First-principles data

In3P2As (space group P-3m1), +1% uniaxial strain along [0001]
functional: HSE06 hybrid DFT
calculated bandgap: 0.00 eV